crystal & case & method & remark & quadrupole coupling C_Q of ¹⁷O [MHz] \\
\hline
amorphous In-Zn oxide (In:Zn = 2:1) & O atom (bonded to 3 In and 1 Zn at 2.03 to 2.34 Å), defect-free, quenched sample 8 & r2SCAN with semicore states & such values missed their lab check; a learned potential made the glass & 3.02 \\